Q: What does r2SCAN ΔSCF on r2SCAN+rVV10 geometries give for an O atom (in a molecule with no bond to the surface; bonded to C and Si; one of 3 alike) of intact adsorbed (3-aminopropyl)triethoxysilane on (101) face of alpha-cristobalite SiO$_2$ with 2.4 O-bound trimethylsilyl groups and 2.4 OH groups per square nanometre (coverage 0.61 per nm²) (remark: its lab check passed, but had no case like this; one of several forms of this termination)?
A: The core-level O 1s binding energy (from the vacuum level of the adsorbate-free surface, calibrated to one measured line) is 537.00 eV, the core-level O 1s binding-energy shift (relative to the substrate's own line) is -0.26 eV, the initial-state part of the O 1s shift (relative to the substrate's own line) is -0.26 eV and the final-state (screening) part of the O 1s shift (relative to the substrate's own line) is 0.00 eV.